With PBEsol (partly with r2SCAN force constants) + T-matrix and Boltzmann transport, we obtain for Y incorporated on the B sublattice in zinc-blende BN (uncharged defects, concentration 1×10^20 cm^-3) (remark: the same calculation in r2SCAN missed its lab check; from a small supercell, whose images affect the defect strongly) a lattice thermal conductivity at 200 K of 335 W/(m K), a lattice thermal conductivity at 400 K of 265 W/(m K) and a lattice thermal conductivity at 600 K of 235 W/(m K).
Calculations on Ge on Zn's site in wurtzite ZnO (P63mc) (charge +2, no free-carrier scattering, 1e20 defects/cm³, averaged over directions) with PBEsol (partly with r2SCAN force constants) + T-matrix and Boltzmann transport (remark: the same calculation in r2SCAN missed its lab check on dopants that give free carriers; the defect's scattering is probably a little low) yield a lattice thermal conductivity at 200 K of 57.1 W/(m K), a lattice thermal conductivity at 400 K of 26.7 W/(m K) and a lattice thermal conductivity at 600 K of 16.7 W/(m K).
With HSE06 (partly with r2SCAN force constants) + T-matrix and Boltzmann transport, we obtain for In incorporated on the Al sublattice in corundum (Al2O3) (q = -2, In relaxed off-site, no electron–phonon scattering, defect density 1e20 cm⁻³, isotropic average) (remark: the same calculation in r2SCAN missed its lab check on dopants that give free carriers; the defect's scattering is probably a little low; may not be converged in the phonon mesh) a lattice thermal conductivity at 200 K of 37.0 W/(m K), a lattice thermal conductivity at 400 K of 18.6 W/(m K) and a lattice thermal conductivity at 600 K of 13.1 W/(m K).
Calculations on an interstitial Fe atom in wurtzite AlN (No. 186) (defect conc. 1E20/cm³, zero charge, 2 unpaired e⁻, directional avg.) with r2SCAN + T-matrix and Boltzmann transport (remark: this method missed its lab check; leaves out scattering by the defect's spin or reorientation) yield a lattice thermal conductivity at 200 K of 206 W/(m K), a lattice thermal conductivity at 400 K of 111 W/(m K) and a lattice thermal conductivity at 600 K of 79.2 W/(m K).